DFT results

Formula, Symmetry, Functional, Heat of formation [eV per atom]
Ni9ZnSb2, P4/mmm, DFT-LDA, -0.2